Computed values

Ta4C5 (I4/m) | SevenNet-l3i5 (machine-learned potential) | lowest optical-branch frequency at the BZ center (negative for an imaginary mode) 108.5 cm^-1
Hf3Sn (P63/mmc), in the unit cell of Ti3Sn | DFT (r2SCAN) | nearest-neighbor distance averaged over all atoms 2.922 Å | mean distance between the hafnium site and the 12 closest atoms 2.934 Å
CrCl6 (P-31m), in the unit cell of MoCl6 | rev-vdW-DF2 | net magnetization 0.00 Bohr magnetons per atom
V3Ru2 (P4/mmm), -2% (110) biaxial strain | SevenNet-0 (machine-learned potential) | ΔE vs. the undeformed cell 8.884 meV per atom | average in-plane stress (tensile positive) -5.273 GPa
ordered InP0.2As0.8 (Imm2), under biaxial strain of +2.25% in the (100) plane, other dimensions fixed | PBEsol0 (remark: doubtful: the k-mesh, or the interpolation on it, may be too coarse) | calculated direct gap E_g,dir 0.697 eV
ordered Hg0.25Mg0.75S0.75Te0.25 (P3m1) | MACE-MPA-0 (machine-learned potential) | bulk elastic modulus 47 GPa
Zr3Ru3Si2Ge (P-62c) | DFT (r2SCAN) | ρ 8.109 g/cc | nearest-neighbor distance averaged over all atoms 2.586 Å | unit cell dimension a 6.734 Å | lattice constant c 7.358 Å
keatite (SiO2), +2.4% shear, axes [001] and [110] | SOGGA11 | electron effective mass m* 0.57 m₀; vs measured: SiO2 (amorphous): electron mass 0.5 m_e (film, tunnelling effective mass, thermally grown thin oxide, Fowler-Nordheim tunnelling)